First-principles data

We ran DFT (r2SCAN) on molybdenum diffusion along the Σ=5 (001) twist boundary of face-centred cubic Rh (remark: this method missed its lab check) and found that its ΔE_seg (reference: most stable solute site in bulk Rh, negative = segregation favored) is -0.16 eV.